Calculations on hexagonal ordered LiMg$_{0.5}$Zn$_{0.5}$Pt$_{2}$ (space group P-6m2) with DFT-r2SCAN yield a magnetization M of 0.00 Bohr magnetons per atom.

With r²SCAN+rVV10, we obtain for RbAgBr2 (space group Cmcm) a magnetization M of 0.00 Bohr magnetons per atom.

Calculations on tetragonal ordered Ga$_{0.5}$Al$_{0.5}$Te (space group I4cm) with r²SCAN+D4 yield a magnetization M of 0.00 Bohr magnetons per atom.

With DFT-r2SCAN, we obtain for tetragonal LaSn$_{2}$Zn$_{2}$ (space group I4/mmm) a magnetization M of 0.00 Bohr magnetons per atom.